HSE06 predicts that Cd$_3$ZnS$_3$Te [P3m1, trigonal] has a cell volume per atom of 26.3 Å^3/atom.

LDA predicts that WNb2Pt [Amm2] has an average DOS within approximately ±0.2 eV of the Fermi level of 1.018 states/eV per atom.

PBEsol predicts that HfSnMo$_2$O$_{10}$ [P-1, triclinic] has a Debye temperature from elastic constants of 281.0 K.

HSE06 predicts that FeBiTe [P2$_1$/c, monoclinic] has a density of 10.19 g/cm³, a mean distance to the closest neighbouring atom of 2.550 Å, a lattice parameter along the a axis of 6.610 Å, a b-axis length of 6.497 Å, a c of 6.601 Å and a conventional-cell β of 115.5 °.

PBE0 predicts that BClBrI [P2$_1$/m, monoclinic] (+0.5% equibiaxial strain in (010)) has a calculated E$_g$ (direct) of 5.428 eV.

RPA@r2SCAN predicts that TiV$_5$ [P-3m1, trigonal] has a formation energy from the elements of 0.03 eV atom⁻¹.

PBEsol predicts that CaAl$_2$ZrO$_6$ [R32, rhombohedral] has a formation energy from the elements of -3.15 eV atom⁻¹.

r2SCAN predicts that Hg$_3$AlSn$_4$ [Cmmm, orthorhombic] (remark: doubtful: it relaxed to a cell whose proportions differ from the given one's by over 8%) has an average DOS within approximately ±0.2 eV of the Fermi level of 0.487 states/eV per atom.

r2SCAN predicts that Ru$_4$Si$_3$Ge [R3, rhombohedral] has a formation energy from the elements of -0.55 eV atom⁻¹.

HSE06 gives FeIr$_4$In$_3$ [P4/mmm, tetragonal] (+2.4% equibiaxial strain in (001)) a calculated band gap of 0.00 eV.

r2SCAN-L predicts that BaLaFeTaO6 [I-4] has a spin polarisation of the electronic states near the Fermi level of -100 %.

WC predicts that TlInF6 [R-3] has a m$_e$* of 0.52 m0.

LDA predicts that Cd$_4$AtI$_7$ [Cm, monoclinic] has a cell volume per atom of 34.6 Å^3/atom.

PBEsol+U predicts that ZnAl2S2TeSe [P1] has a m$_e$* of 0.29 m0.

LDA predicts that Sc$_3$Ir$_2$Hg$_3$ [P-62m, hexagonal] has an average DOS within approximately ±0.2 eV of the Fermi level of 0.647 states/eV per atom.

HISS gives NbSnPtTe$_6$ [R3, rhombohedral] (-2% equibiaxial strain in (0001)) a calculated band gap of 0.00 eV.

HSE06 predicts that Hf$_6$NO [R-3, rhombohedral] has an average DOS within approximately ±0.2 eV of the Fermi level of 0.289 states/eV per atom.

LDA predicts that CaGe2P2 [R-3m] (-1.6% biaxial strain in the (0001) plane) has an average DOS within approximately ±0.2 eV of the Fermi level of 0.103 states/eV per atom.

HSE06 gives a two-dimensional crystal of SnGeSe$_4$ a calculated E$_g$ (direct) of 1.080 eV.

vdW-DF3-opt1 predicts that Sr$_3$Zn$_6$Ga$_3$PbGe$_2$ [Fmm2, orthorhombic] has an average DOS within approximately ±0.4 eV of the Fermi level of 0.271 states/eV per atom.

BEEF-vdW predicts that HfTi$_2$Cr$_2$N$_5$ [R-3m, rhombohedral] (remark: not the ground state) has an average DOS within approximately ±0.2 eV of the Fermi level of 0.390 states/eV per atom and a largest on-site spin moment of 2.281 Bohr magnetons.

PET-OMat-S (machine-learned potential) gives Na$_2$BrI [P4/mmm, tetragonal] a formation energy from the elements of -1.51 eV atom⁻¹.

PBEsol predicts that CaRh2Sn7 [I4/mmm] has an average DOS within approximately ±0.2 eV of the Fermi level of 0.453 states/eV per atom, a VRH shear modulus G of 25.10 GPa, a Hill Young's modulus E$_H$ of 68.02 GPa, an elastic constant C$_{11}$ of 116.2 GPa, an elastic constant C$_{12}$ of 69.42 GPa and an elastic constant C$_{13}$ of 56.43 GPa.

PBEsol gives L21 TiCo$_2$Al (under uniaxial strain of +2% in the [001] direction) a cell volume per atom of 12.0 Å^3/atom.